Task: estimate the r²SCAN result for Ag substituting for Ir in La2Ir2Ni in C2/m (1 in 12).
Answer: lattice constant a 7.123 angstrom, cell length b 8.690 angstrom, length of lattice vector c 4.302 angstrom, doped-site bond distance d_avg, averaged over the 10 nearest neighbours 2.981 angstrom and ΔV/V (per-atom volumes) 0.949 %

Task: estimate the GGA-PBEsol result for orthorhombic Y-Ni-Ga compound Y4Ni3Ga in Pmm2.
Answer: volume 20.2 Å³/atom

Q: What does r²SCAN give for Sc at the Hf position in hexagonal TiHfAsP in P-6m2 (sublattice concentration 1/8)?
A: The mean density of states in a window of roughly ±0.4 eV centred on EF is 0.361 states/eV per atom.

Task: estimate the optB88-vdW result for Pd4BiAs3 in Imm2.
Answer: mean density of states in a window of roughly ±0.2 eV centred on EF 0.433 states/eV per atom

Task: estimate the optB86b-vdW result for Zr3Ti3Ge2P in P-62m (remark: doubtful: it includes the strain energy of another functional's geometry).
Answer: enthalpy of formation -0.97 eV/atom

Q: What does GGA-PBEsol give for Hg3ZnSeTe3 in Pmm2?
A: The lattice constant a is 4.458 angstrom, the cell length b is 8.919 angstrom, the length of lattice vector c is 6.322 angstrom, the volumetric mass density is 7.458 g/cm^3, the mean nearest-neighbour distance is 2.653 angstrom and the mean bond length at the Hg site for 4-fold coordination is 2.766 angstrom.

Task: estimate the r²SCAN result for the (010) surface of monoclinic mercury tin sulfide (HgSnS) in P21/m (thickness t = 11.9 Å).
Answer: electron affinity (EA) 4.10 eV

Task: estimate the GGA-PBEsol result for the (100) surface of LaRh2P2 in I4/mmm (4.1 Å film).
Answer: work function Φ 4.12 eV

Q: What does GGA-PBEsol give for a neutral Pt monovacancy (site 4 of 4) in tetragonal Pt-Zn-Sn compound Pt9Zn2Sn in P4/mmm (supercell size: 24 atoms, reference: pure elements)?
A: The formation energy E_f is 1.04 eV.

Q: What does BLYP give for the (001) surface of tetragonal calcium copper phosphide (CaCu4P2) in P42/mnm (thickness t = 3.7 Å) (remark: doubtful: it includes the strain energy of another functional's geometry)?
A: The γ_surf is 0.79 J m⁻².

Task: estimate the r²SCAN result for Pb substituting for Al in In3AlAsSb3 in Amm2 (1 in 4).
Answer: lattice constant a 4.529 angstrom, cell length b 9.047 angstrom, length of lattice vector c 12.79 angstrom, doped-site bond distance d_avg, averaged over the 4 nearest neighbours 2.951 angstrom and ΔV/V (per-atom volumes) 2.455 %

Task: estimate the HSE result for Pb at the Ga position in hexagonal Hf-Ru-Ga compound Hf6RuGa2 in P-62m (sublattice concentration 1/6).
Answer: mean density of states in a window of roughly ±0.4 eV centred on EF 0.698 states/eV per atom